compound & space group & system & method & calculated electronic band gap [eV] \\
\hline
BaCaP$_{2}$Zn & Cmc2$_{1}$ & (100) surface plane, 4.2 Å film & DFT-HSE06 & 1.53 \\